Relaxed structures from a DFT study of an O vacancy near the interface of amorphous ZrO2 on amorphous SiO2

They can include metastable forms and reference structures, such as a clean host or a free molecule. Learned potentials proposed many of the starting structures, and made any amorphous part.

A periodic cell (O149Si35Zr40, charge +2), relaxed in r2SCAN:
224
Lattice="11 0 0 0 11 0 0 0 24.5741" pbc="T T T"
O 7.032 3.725 0.115
Zr 7.997 7.395 0.07
Si 7.99 2.406 0.21
Zr 3.189 10.721 0.333
O 1.137 3.355 0.48
O 0.833 8.649 0.495
O 7.01 1.293 0.95
Zr 4.335 7.539 0.898
O 1.428 0.357 1.222
O 9.272 2.832 1.155
Zr 10.489 4.755 1.16
O 6.222 8.053 1.214
Zr 10.724 10.246 1.165
O 9.059 8.742 1.341
O 8.674 5.894 1.53
Zr 7.28 10.129 1.473
Zr 2.107 2.271 1.947
O 9.094 0.199 1.996
O 3.427 9.3 1.979
O 3.687 0.908 2.138
O 0.568 5.956 2.344
O 4.245 3.448 2.384
O 3.442 6.724 2.526
Zr 5.6 1.994 2.682
O 5.864 10.798 2.909
O 0.208 9.14 2.951
O 0.39 1.617 3.156
Zr 9.283 1.905 3.175
O 7.342 2.928 3.155
O 7.572 9.071 3.249
O 9.836 4.124 3.276
Zr 7.838 4.991 3.291
Zr 1.721 7.761 3.309
Zr 9.38 8.216 3.379
O 1.844 3.592 3.496
Zr 3.938 10.452 3.621
Zr 3.901 5.024 3.701
O 5.926 5.436 3.748
O 8.454 6.595 4.344
O 8.238 0.577 4.422
Zr 0.339 5.144 4.382
O 4.688 1.515 4.484
O 10.987 7.234 4.538
O 2.759 8.932 4.592
O 2.193 6.055 4.658
Zr 6.912 9.877 4.981
Zr 1.045 2.155 5.111
O 9.998 2.386 5.296
O 9.135 9.071 5.323
O 4.921 10.071 5.295
O 3.94 3.927 5.43
O 7.641 4.388 5.533
O 0.307 0.201 5.619
O 6.275 8.024 5.621
O 4.423 6.332 5.694
O 1.231 3.979 5.879
Zr 6.465 6.066 5.949
O 10.178 5.373 6.106
Zr 9.236 0.416 6.188
Zr 9.816 7.372 6.347
Zr 4.202 8.368 6.306
Zr 4.395 2.18 6.448
O 2.396 1.594 6.598
Zr 9.086 3.689 6.74
Zr 2.778 5.209 6.708
O 7.369 10.644 6.811
O 8.081 6.717 7.194
O 0.505 8.099 7.216
Zr 0.96 10.14 7.165
O 8.381 1.879 7.263
O 2.876 9.712 7.411
O 4.886 0.544 7.614
O 5.913 2.879 7.661
O 3.21 7.023 7.653
O 9.928 10.321 7.79
O 3.394 3.63 8.002
O 5.142 8.743 8.038
O 0.045 3.057 8.104
O 1.26 5.528 8.123
O 5.848 5.735 8.137
Zr 6.768 0.99 8.358
O 1.031 0.399 8.73
Zr 1.833 2.253 8.711
O 8.815 4.23 8.669
Zr 1.645 7.425 8.938
Zr 7.824 6.069 9.141
Zr 4.02 10.357 9.114
Zr 5.117 3.974 9.377
Zr 10.859 4.644 9.398
O 9.84 6.53 9.356
Zr 4.872 7.353 9.488
O 8.461 1.103 9.742
O 3.408 1.321 9.653
O 6.06 10.476 9.749
O 3.174 8.517 9.79
O 0.43 8.934 9.785
Zr 10.165 10.75 9.81
O 6.918 7.627 9.927
O 3.794 5.745 10.053
O 6.016 2.212 10.151
O 6.854 4.646 10.324
O 1.406 3.514 10.42
O 1.079 6.238 10.637
Zr 8.011 2.912 10.691
O 9.064 9.278 10.789
O 10.942 0.958 11.12
O 9.861 3.756 11.054
Zr 10.418 7.663 11.095
O 4.018 3.631 11.187
Zr 7.052 9.375 11.169
O 5.093 8.312 11.446
O 3.856 10.569 11.445
Zr 4.191 1.655 11.616
Zr 2.612 5.053 11.66
O 8.915 6.623 12.01
Zr 0.225 2.609 12.109
O 7.388 10.907 12.322
Si 4.168 9.284 12.381
O 2.361 1.897 12.54
O 7.969 2.42 12.575
O 0.396 7.794 12.766
O 5.514 1.613 13.052
O 7.262 8.2 13.147
Si 7.075 1.212 13.213
O 1.033 4.332 13.19
O 3.497 5.913 13.2
O 2.936 8.661 13.214
Si 8.373 7.018 13.466
O 5.234 9.744 13.552
O 0.293 1.825 13.947
Si 1.845 1.407 14.037
O 2.036 10.842 14.172
O 7.688 5.814 14.284
Si 0.068 7.581 14.329
Si 6.175 8.676 14.321
O 9.455 7.743 14.438
O 9.661 4.169 14.463
Si 0.254 4.571 14.65
Si 4.337 6.049 14.579
O 5.37 7.319 14.595
Si 2.321 9.33 14.576
O 7.476 0.934 14.743
O 5.068 4.613 14.786
O 0.464 6.143 14.906
O 2.768 2.174 15.091
O 0.952 8.673 15.111
Si 8.385 4.756 15.309
O 7.059 9.398 15.461
O 3.405 9.274 15.771
O 7.224 3.776 15.901
Si 7.663 10.867 15.922
O 0.697 3.859 16.024
O 3.5 6.304 15.959
Si 5.611 3.898 16.146
O 4.947 2.445 16.438
O 9.204 10.92 16.432
Si 3.4 1.997 16.572
O 9.044 5.511 16.573
O 3.117 0.502 17.081
O 0.317 1.424 17.051
O 6.796 0.298 17.206
Si 0.91 2.933 17.329
Si 3.371 9.933 17.25
O 5.102 4.815 17.403
Si 4.257 6.214 17.404
Si 10.013 0.646 17.641
O 2.513 2.916 17.571
O 5.399 7.341 17.628
O 4.769 9.82 17.981
Si 8.933 5.713 18.164
O 2.357 9.09 18.183
Si 6.185 10.396 18.378
O 9.171 1.777 18.476
O 3.171 6.516 18.568
O 7.669 6.567 18.563
O 0.186 3.451 18.689
O 10.243 6.508 18.655
O 7.069 9.078 18.717
Si 6.482 7.568 18.81
O 10.36 10.523 18.755
O 8.729 4.31 18.927
Si 9.709 3.092 19.272
Si 2.603 7.89 19.253
O 6.031 0.305 19.682
O 1.218 7.558 19.948
Si 10.671 7.203 20.036
O 5.896 7.233 20.29
Si 9.9 10.172 20.265
O 3.593 8.412 20.448
O 9.863 8.565 20.399
O 8.457 10.77 20.684
Si 7.049 0.531 20.89
O 9.697 2.9 20.903
O 7.238 2.116 21.038
O 10.427 6.154 21.265
Si 4.704 7.609 21.308
O 10.993 10.857 21.267
Si 8.386 2.884 21.858
O 3.964 6.298 21.922
O 6.309 0.014 22.226
O 7.821 4.349 22.249
O 5.355 8.539 22.501
Si 0.447 0.292 22.737
O 1.027 1.824 22.779
Si 10.613 6.622 22.798
O 1.024 7.493 22.75
O 2.592 4.098 22.919
O 5.194 4.197 22.877
Si 3.873 5.129 23.048
O 1.742 10.256 23.144
Si 6.051 9.812 23.227
O 8.574 2.098 23.294
O 9.391 7.542 23.281
Si 6.67 4.623 23.362
Si 1.961 2.812 23.672
Si 1.618 8.636 23.678
O 6.711 6.165 23.779
O 10.681 5.422 23.899
O 10.385 10.952 23.884
O 7.432 9.416 24.008
O 3.188 8.597 24.088
O 3.057 1.856 24.43
O 3.882 5.867 24.491
O 5.167 10.38 24.496

A periodic cell (O149Si35Zr40), relaxed in r2SCAN:
224
Lattice="11 0 0 0 11 0 0 0 24.5741" pbc="T T T"
O 7.068 3.745 0.095
Zr 8.042 7.404 0.111
Si 8.022 2.42 0.207
Zr 3.248 10.762 0.322
O 1.17 3.339 0.549
O 0.756 8.688 0.488
O 7.046 1.299 0.926
Zr 4.327 7.607 0.965
O 9.323 2.848 1.109
Zr 10.602 4.71 1.179
O 6.241 8.035 1.243
O 1.532 0.308 1.296
Zr 10.755 10.324 1.267
O 9.037 8.768 1.394
O 8.713 5.915 1.516
Zr 7.261 10.136 1.506
O 9.066 0.196 2.023
O 3.886 0.902 2.025
O 3.34 9.296 1.99
Zr 2.225 2.191 2.087
O 0.649 5.943 2.339
O 4.22 3.399 2.471
O 3.446 6.725 2.557
Zr 5.678 1.974 2.712
O 5.843 10.822 2.936
O 0.284 1.668 3.033
O 7.406 3.025 3.034
O 0.2 9.147 2.984
Zr 9.304 1.955 3.168
Zr 7.86 5.02 3.215
O 9.835 4.192 3.262
Zr 1.675 7.716 3.308
O 7.541 9.141 3.317
Zr 9.343 8.278 3.435
O 1.782 3.646 3.482
Zr 3.672 10.53 3.628
Zr 3.907 5.018 3.711
O 5.932 5.47 3.682
O 8.197 0.625 4.406
Zr 0.383 5.057 4.415
O 8.331 6.661 4.376
O 10.924 7.162 4.5
O 5.284 1.682 4.638
O 2.668 8.867 4.636
O 2.194 6.05 4.706
Zr 6.697 10.115 4.889
Zr 1.198 2.028 5.029
O 10.011 2.377 5.243
O 9.253 9.112 5.343
O 4.697 10.226 5.309
O 3.903 3.891 5.418
O 7.622 4.416 5.513
O 6.171 8.187 5.515
O 0.32 0.189 5.615
O 4.478 6.314 5.68
Zr 6.528 6.209 5.764
O 1.266 3.909 5.901
Zr 9.236 0.381 6.122
O 10.177 5.35 6.129
Zr 9.83 7.363 6.336
Zr 4.161 8.394 6.254
Zr 4.477 2.179 6.429
O 2.45 1.586 6.657
Zr 9.067 3.65 6.656
Zr 2.784 5.183 6.695
O 7.32 10.665 6.757
O 8.044 6.795 7.153
O 0.511 8.083 7.218
Zr 0.944 10.127 7.161
O 8.425 1.835 7.26
O 2.853 9.702 7.456
O 3.21 7.027 7.613
O 4.903 0.553 7.661
O 5.961 2.87 7.69
O 9.914 10.322 7.788
O 3.438 3.65 8.023
O 5.133 8.743 8.014
O 0.052 3.029 8.143
O 1.274 5.519 8.129
O 5.833 5.744 8.194
Zr 6.805 0.961 8.338
Zr 1.858 2.241 8.633
O 8.818 4.229 8.609
O 1.019 0.392 8.733
Zr 1.676 7.426 8.924
Zr 7.805 6.037 9.068
Zr 4.024 10.356 9.108
Zr 5.13 3.984 9.365
Zr 10.852 4.631 9.361
O 9.818 6.519 9.351
Zr 4.903 7.355 9.452
O 3.386 1.307 9.668
O 6.091 10.444 9.743
O 8.463 1.088 9.755
O 3.195 8.505 9.802
O 0.436 8.923 9.778
Zr 10.179 10.744 9.793
O 6.945 7.596 9.941
O 3.78 5.771 10.052
O 6.004 2.197 10.181
O 6.888 4.625 10.325
O 1.421 3.53 10.423
O 1.076 6.249 10.631
Zr 8.01 2.896 10.692
O 9.077 9.267 10.783
O 9.862 3.737 11.037
Zr 10.418 7.644 11.07
Zr 7.069 9.358 11.148
O 10.932 0.928 11.15
O 4.035 3.647 11.187
O 3.89 10.574 11.448
O 5.121 8.307 11.458
Zr 4.227 1.668 11.583
Zr 2.612 5.062 11.616
Zr 0.258 2.608 12.056
O 8.949 6.62 12.069
O 7.378 10.877 12.345
Si 4.191 9.285 12.374
O 2.389 1.897 12.527
O 7.955 2.404 12.582
O 0.388 7.824 12.759
O 5.507 1.595 13.074
Si 7.067 1.192 13.218
O 1.02 4.338 13.177
O 3.491 5.913 13.193
O 7.268 8.201 13.176
O 2.942 8.673 13.2
Si 8.391 7.04 13.503
O 5.223 9.739 13.58
O 0.311 1.847 13.926
Si 1.857 1.421 14.012
O 2.03 10.854 14.184
O 7.702 5.851 14.348
Si 0.075 7.592 14.316
Si 6.17 8.672 14.332
O 9.646 4.162 14.467
O 9.468 7.78 14.475
Si 0.244 4.567 14.623
Si 4.324 6.049 14.565
O 5.363 7.314 14.614
Si 2.331 9.339 14.559
O 7.477 0.924 14.758
O 5.065 4.617 14.791
O 0.444 6.142 14.888
O 2.773 2.185 15.083
O 0.978 8.663 15.112
Si 8.396 4.76 15.334
O 7.043 9.393 15.49
O 3.413 9.286 15.76
O 7.218 3.797 15.932
O 3.473 6.297 15.944
Si 7.661 10.859 15.937
O 0.693 3.864 16.006
Si 5.601 3.911 16.153
O 4.936 2.458 16.457
O 9.204 10.903 16.456
Si 3.386 2.006 16.565
O 9.099 5.471 16.602
O 3.093 0.513 17.075
O 0.301 1.432 17.057
O 6.818 0.299 17.238
Si 3.367 9.944 17.235
Si 0.891 2.947 17.314
O 5.081 4.833 17.405
Si 4.21 6.216 17.394
O 2.494 2.923 17.567
O 5.32 7.369 17.649
Si 9.999 0.659 17.657
O 4.764 9.858 17.966
Si 8.917 5.728 18.176
O 2.363 9.09 18.169
Si 6.179 10.402 18.399
O 9.146 1.81 18.452
O 3.106 6.495 18.548
O 7.607 6.561 18.456
O 0.159 3.478 18.666
O 10.187 6.561 18.702
O 7.033 9.066 18.741
Si 6.439 7.557 18.805
O 10.356 10.571 18.803
O 8.708 4.341 18.968
Si 2.592 7.889 19.242
Si 9.689 3.11 19.268
O 6.005 0.299 19.709
O 1.202 7.601 19.94
Si 10.66 7.238 20.08
O 5.894 7.182 20.288
Si 9.891 10.213 20.316
O 3.614 8.39 20.413
O 9.863 8.605 20.443
O 8.426 10.78 20.689
Si 7.021 0.538 20.92
O 9.685 2.889 20.888
O 7.217 2.124 21.034
O 10.453 6.176 21.295
Si 4.706 7.592 21.311
O 10.947 10.915 21.333
Si 8.376 2.889 21.852
O 3.949 6.303 21.934
O 7.82 4.36 22.216
O 6.296 0.017 22.258
O 5.366 8.547 22.468
Si 0.442 0.349 22.801
O 1.026 1.879 22.806
Si 10.661 6.629 22.84
O 1.055 7.523 22.762
O 5.209 4.237 22.896
O 2.608 4.125 22.992
Si 3.885 5.16 23.099
Si 6.086 9.78 23.243
O 1.729 10.293 23.151
O 8.572 2.1 23.272
O 9.434 7.538 23.315
Si 6.697 4.655 23.36
Si 1.969 2.831 23.744
Si 1.599 8.683 23.713
O 6.765 6.197 23.75
O 10.755 5.414 23.911
O 10.408 0.041 23.974
O 7.472 9.393 23.995
O 3.173 8.631 24.105
O 3.083 1.835 24.4
O 3.925 5.93 24.517
O 5.226 10.299 24.54

A periodic cell (O149Si35Zr40, charge +1, net moment 1 μB), relaxed in r2SCAN:
224
Lattice="11 0 0 0 11 0 0 0 24.5741" pbc="T T T"
O 7.064 3.744 0.104
Zr 8.031 7.411 0.095
Si 8.016 2.419 0.207
Zr 3.242 10.751 0.325
O 1.169 3.351 0.525
O 0.793 8.678 0.507
O 7.04 1.303 0.935
Zr 4.334 7.579 0.944
O 9.309 2.848 1.13
Zr 10.55 4.738 1.178
O 6.236 8.046 1.223
Zr 10.748 10.302 1.246
O 1.517 0.321 1.299
O 9.052 8.771 1.371
O 8.707 5.929 1.546
Zr 7.263 10.142 1.489
O 9.075 0.201 2.018
Zr 2.178 2.236 2.007
O 3.406 9.314 1.994
O 3.829 0.927 2.055
O 0.627 5.934 2.347
O 4.213 3.431 2.429
O 3.439 6.732 2.55
Zr 5.643 1.992 2.703
O 5.85 10.819 2.938
O 0.195 9.145 2.983
O 0.316 1.651 3.075
O 7.383 2.997 3.088
Zr 9.288 1.939 3.17
O 9.831 4.169 3.275
Zr 7.849 5.015 3.262
Zr 1.684 7.732 3.317
O 7.541 9.1 3.274
Zr 9.345 8.247 3.405
O 1.8 3.604 3.497
Zr 3.772 10.511 3.628
Zr 3.905 5.027 3.712
O 5.926 5.455 3.718
O 8.2 0.615 4.411
Zr 0.36 5.089 4.408
O 8.363 6.638 4.392
O 10.937 7.185 4.507
O 5.014 1.636 4.569
O 2.7 8.894 4.614
O 2.187 6.051 4.694
Zr 6.782 10.014 4.913
Zr 1.121 2.082 5.057
O 10.017 2.371 5.266
O 9.183 9.106 5.319
O 4.787 10.152 5.293
O 3.901 3.916 5.426
O 7.634 4.402 5.532
O 0.313 0.185 5.611
O 6.213 8.12 5.558
O 4.454 6.322 5.691
O 1.24 3.926 5.893
Zr 6.507 6.153 5.854
Zr 9.232 0.383 6.143
O 10.174 5.364 6.123
Zr 9.812 7.375 6.334
Zr 4.179 8.381 6.275
Zr 4.442 2.196 6.45
O 2.427 1.594 6.63
Zr 9.083 3.659 6.701
Zr 2.778 5.199 6.704
O 7.332 10.655 6.772
O 8.06 6.78 7.179
O 0.506 8.088 7.207
Zr 0.949 10.13 7.162
O 8.41 1.845 7.257
O 2.861 9.707 7.437
O 4.893 0.552 7.639
O 3.209 7.026 7.632
O 5.947 2.877 7.68
O 9.914 10.312 7.782
O 3.422 3.645 8.015
O 5.136 8.743 8.021
O 0.043 3.045 8.125
O 1.266 5.523 8.127
O 5.848 5.745 8.16
Zr 6.788 0.969 8.342
O 8.813 4.231 8.635
O 1.011 0.401 8.724
Zr 1.843 2.247 8.664
Zr 1.659 7.427 8.928
Zr 7.813 6.054 9.103
Zr 4.021 10.357 9.11
Zr 5.126 3.984 9.374
Zr 10.853 4.638 9.381
O 9.827 6.522 9.36
Zr 4.889 7.355 9.466
O 8.459 1.095 9.746
O 3.388 1.31 9.659
O 6.076 10.457 9.743
O 3.184 8.509 9.795
O 0.432 8.93 9.774
Zr 10.167 10.748 9.796
O 6.931 7.61 9.938
O 3.794 5.757 10.052
O 6.004 2.204 10.169
O 6.872 4.636 10.326
O 1.413 3.521 10.417
O 1.081 6.248 10.634
Zr 8.007 2.902 10.691
O 9.07 9.271 10.783
O 9.861 3.741 11.043
O 10.934 0.936 11.135
Zr 10.42 7.656 11.083
O 4.026 3.639 11.187
Zr 7.06 9.367 11.158
O 3.875 10.572 11.446
O 5.107 8.31 11.451
Zr 4.213 1.661 11.595
Zr 2.612 5.058 11.636
O 8.941 6.624 12.049
Zr 0.246 2.604 12.077
O 7.384 10.894 12.33
Si 4.182 9.285 12.378
O 2.377 1.895 12.531
O 7.958 2.414 12.578
O 0.392 7.825 12.763
O 5.509 1.601 13.065
Si 7.071 1.202 13.215
O 1.026 4.335 13.177
O 3.492 5.913 13.196
O 7.269 8.204 13.163
O 2.943 8.669 13.211
Si 8.388 7.035 13.492
O 5.232 9.744 13.565
O 0.305 1.837 13.933
Si 1.854 1.415 14.023
O 2.036 10.85 14.183
O 7.698 5.842 14.326
Si 0.076 7.594 14.323
Si 6.174 8.675 14.325
O 9.653 4.169 14.464
O 9.467 7.77 14.463
Si 0.249 4.571 14.629
Si 4.33 6.052 14.57
O 5.366 7.319 14.599
Si 2.332 9.337 14.572
O 7.484 0.927 14.748
O 5.068 4.619 14.788
O 0.456 6.145 14.887
O 2.773 2.183 15.085
O 0.973 8.667 15.117
Si 8.394 4.762 15.325
O 7.051 9.394 15.477
O 3.416 9.284 15.771
O 7.223 3.792 15.919
Si 7.66 10.863 15.931
O 0.697 3.864 16.009
O 3.489 6.305 15.951
Si 5.608 3.91 16.151
O 4.942 2.459 16.449
O 9.198 10.907 16.458
Si 3.393 2.007 16.567
O 9.079 5.49 16.593
O 3.109 0.513 17.078
O 0.304 1.432 17.051
O 6.793 0.304 17.213
Si 3.369 9.943 17.247
Si 0.898 2.944 17.316
O 5.095 4.831 17.405
Si 4.239 6.223 17.397
O 2.501 2.922 17.566
O 5.369 7.362 17.63
Si 10.006 0.656 17.654
O 4.76 9.841 17.992
Si 8.931 5.724 18.175
O 2.355 9.097 18.177
Si 6.179 10.408 18.388
O 9.155 1.798 18.464
O 7.648 6.577 18.512
O 3.147 6.517 18.558
O 0.169 3.47 18.67
O 10.223 6.532 18.688
O 7.054 9.083 18.725
Si 6.465 7.573 18.803
O 10.369 10.561 18.792
O 8.716 4.33 18.954
Si 2.601 7.898 19.25
Si 9.699 3.105 19.269
O 6.024 0.314 19.694
O 1.217 7.581 19.95
Si 10.672 7.223 20.065
O 5.897 7.22 20.285
Si 9.901 10.197 20.3
O 3.606 8.412 20.433
O 9.869 8.589 20.423
O 8.444 10.778 20.69
Si 7.04 0.541 20.905
O 9.699 2.896 20.894
O 7.234 2.126 21.038
O 10.451 6.172 21.291
Si 4.709 7.61 21.308
O 10.967 10.885 21.323
Si 8.389 2.891 21.854
O 3.964 6.308 21.927
O 6.305 0.02 22.241
O 7.83 4.36 22.229
O 5.363 8.549 22.486
Si 0.449 0.333 22.785
O 1.029 1.866 22.792
Si 10.648 6.635 22.828
O 1.051 7.518 22.77
O 5.211 4.228 22.89
O 2.608 4.123 22.96
Si 3.889 5.155 23.076
Si 6.08 9.798 23.234
O 1.741 10.287 23.164
O 8.583 2.104 23.282
O 9.427 7.553 23.305
Si 6.697 4.647 23.359
Si 1.97 2.833 23.707
Si 1.61 8.671 23.713
O 6.759 6.188 23.762
O 10.724 5.426 23.915
O 10.415 0.024 23.961
O 7.463 9.408 23.999
O 3.184 8.627 24.112
O 3.069 1.85 24.413
O 3.915 5.91 24.506
O 5.219 10.345 24.524

A periodic cell (O149Si35Zr40, charge +2), relaxed in r2SCAN:
224
Lattice="11 0 0 0 11 0 0 0 24.5741" pbc="T T T"
O 7.008 3.262 0.024
Si 8.264 2.229 0.164
Zr 8.077 7.436 0.156
Zr 3.333 10.759 0.225
O 1.429 3.281 0.454
O 0.97 8.72 0.576
Zr 4.283 7.526 0.892
O 7.733 0.993 1.124
O 9.442 2.925 1.066
Zr 10.896 4.478 1.172
O 6.177 8.042 1.155
O 1.677 0.38 1.29
Zr 10.834 10.347 1.296
O 8.971 9.21 1.4
Zr 6.997 10.005 1.472
O 4.068 0.944 1.886
O 3.513 9.316 1.871
Zr 2.418 2.204 2.025
O 8.688 6.537 1.961
O 0.738 5.823 2.328
O 3.398 6.709 2.499
O 10.4 0.783 2.639
O 4.08 3.425 2.642
Zr 5.637 2.008 2.917
O 7.278 3.181 2.92
O 0.129 9.048 2.942
O 5.792 10.837 3.013
Zr 9.115 2.1 3.189
O 1.087 3.214 3.245
O 9.695 4.264 3.207
Zr 7.833 5.195 3.342
Zr 1.567 7.627 3.259
Zr 9.241 8.224 3.324
O 7.385 9.02 3.254
Zr 3.656 10.457 3.537
O 5.918 5.632 3.743
Zr 3.985 5.19 3.818
O 2.439 1.049 3.872
O 8.073 0.65 4.256
Zr 0.291 4.98 4.396
O 10.822 7.085 4.399
O 2.682 8.789 4.492
O 8.266 6.728 4.606
O 2.125 5.973 4.652
O 5.299 1.767 4.773
Zr 6.645 10.012 4.886
Zr 1.129 1.955 5.121
O 9.983 2.362 5.134
O 9.14 9.141 5.263
O 4.646 10.185 5.251
O 3.797 3.877 5.392
O 7.578 4.43 5.537
O 6.083 8.144 5.584
O 0.255 0.148 5.681
O 4.398 6.283 5.704
O 1.24 3.872 5.808
Zr 9.161 0.322 6.021
Zr 6.49 6.2 5.974
O 10.129 5.318 6.1
Zr 9.726 7.353 6.251
Zr 4.065 8.402 6.257
Zr 4.4 2.248 6.537
O 2.369 1.623 6.728
Zr 9.036 3.631 6.716
Zr 2.705 5.172 6.707
O 7.249 10.66 6.699
O 8.371 1.803 7.155
O 0.418 8.047 7.153
O 8.037 6.837 7.25
Zr 0.805 10.082 7.276
O 2.755 9.725 7.427
O 4.847 0.552 7.632
O 3.112 7.03 7.583
O 5.924 2.886 7.732
O 9.766 10.361 7.773
O 3.394 3.672 8.027
O 5.044 8.748 8.005
O 10.969 3.057 8.073
O 1.203 5.495 8.117
O 5.823 5.772 8.158
Zr 6.753 0.95 8.305
O 8.733 4.231 8.614
Zr 1.766 2.235 8.698
O 0.886 0.424 8.788
Zr 1.595 7.408 8.907
Zr 3.968 10.355 9.101
Zr 7.78 6.073 9.16
Zr 5.068 4.004 9.416
Zr 10.782 4.622 9.38
O 9.782 6.495 9.408
Zr 4.837 7.369 9.468
O 3.327 1.303 9.646
O 8.384 1.138 9.708
O 0.353 8.939 9.664
O 6.034 10.458 9.717
O 3.117 8.503 9.777
Zr 10.041 10.793 9.801
O 6.874 7.631 9.943
O 3.758 5.76 10.036
O 5.926 2.215 10.209
O 1.333 3.514 10.406
O 6.815 4.658 10.356
O 1.046 6.269 10.631
Zr 7.922 2.914 10.714
O 9.009 9.278 10.778
O 9.79 3.736 11.032
Zr 10.388 7.693 11.08
O 10.793 0.932 11.187
O 3.947 3.642 11.188
Zr 6.996 9.381 11.172
O 5.049 8.313 11.443
O 3.829 10.571 11.434
Zr 4.166 1.661 11.597
Zr 2.547 5.069 11.643
Zr 0.176 2.602 12.094
O 8.94 6.648 12.07
O 7.344 10.948 12.28
Si 4.14 9.294 12.38
O 2.311 1.886 12.509
O 7.879 2.461 12.601
O 0.362 7.924 12.747
O 5.444 1.597 13.08
O 0.993 4.352 13.136
Si 7.014 1.22 13.213
O 3.452 5.926 13.172
O 7.247 8.224 13.154
O 2.926 8.68 13.243
Si 8.381 7.075 13.509
O 5.224 9.761 13.534
O 0.271 1.852 13.948
Si 1.822 1.426 14.021
O 2.014 10.864 14.196
Si 0.058 7.65 14.308
Si 6.144 8.685 14.317
O 9.626 4.19 14.417
O 7.7 5.898 14.371
Si 4.295 6.065 14.545
O 9.453 7.837 14.465
Si 0.218 4.604 14.59
O 5.327 7.333 14.566
Si 2.325 9.359 14.605
O 7.469 0.916 14.724
O 5.046 4.64 14.764
O 0.425 6.179 14.819
O 2.76 2.203 15.06
O 0.967 8.682 15.141
Si 8.392 4.776 15.326
O 7.02 9.392 15.473
O 3.413 9.315 15.801
O 7.203 3.823 15.91
O 3.443 6.323 15.917
Si 7.625 10.865 15.92
O 0.689 3.891 15.951
Si 5.586 3.947 16.136
O 4.912 2.502 16.446
O 9.151 10.908 16.476
Si 3.366 2.04 16.552
O 9.144 5.429 16.601
O 0.263 1.461 17.025
O 3.074 0.548 17.071
O 6.713 0.331 17.158
Si 0.861 2.977 17.266
Si 3.335 9.982 17.277
O 5.08 4.887 17.378
Si 4.202 6.265 17.359
O 2.46 2.956 17.538
Si 9.98 0.672 17.647
O 5.309 7.434 17.568
O 4.696 9.907 18.082
Si 8.911 5.73 18.165
O 2.309 9.123 18.189
O 7.623 6.629 18.332
O 9.121 1.817 18.449
Si 6.146 10.464 18.376
O 3.115 6.542 18.528
O 0.109 3.539 18.591
Si 6.45 7.615 18.703
O 7.026 9.133 18.68
O 10.179 6.524 18.757
O 10.374 10.583 18.789
O 8.649 4.358 18.978
Si 9.667 3.139 19.225
Si 2.572 7.91 19.243
O 6.066 0.413 19.658
O 1.209 7.574 19.982
Si 10.663 7.217 20.118
O 5.917 7.219 20.188
Si 9.909 10.199 20.291
O 3.604 8.405 20.415
O 9.868 8.593 20.454
O 8.456 10.786 20.667
O 9.762 2.907 20.843
Si 7.069 0.568 20.885
O 7.288 2.139 21.116
Si 4.736 7.584 21.225
O 10.957 10.878 21.338
O 10.466 6.177 21.367
O 4.028 6.261 21.834
Si 8.516 2.854 21.869
O 6.32 10.978 22.186
O 7.985 4.299 22.37
O 5.419 8.478 22.428
Si 0.478 0.318 22.782
O 1.09 1.837 22.755
O 2.727 4.059 22.829
O 5.336 4.257 22.872
Si 10.737 6.555 22.912
O 1.128 7.441 22.858
Si 3.973 5.124 22.986
O 1.762 10.257 23.131
O 8.83 1.99 23.232
Si 6.139 9.734 23.152
Si 6.807 4.449 23.481
O 9.562 7.481 23.486
Si 2.139 2.756 23.585
Si 1.681 8.661 23.718
O 7.492 9.296 23.917
O 10.492 0.039 24.013
O 10.823 5.313 23.974
O 3.28 8.627 24.01
O 3.26 1.768 24.209
O 7.003 5.883 24.175
O 3.927 5.871 24.42
O 5.346 10.347 24.481
